BeZnTe2 in P3m1, (11-20) slab, 10.3 Å film by MACE-MPA-0 (machine-learned potential) => surface energy 0.2 J/m²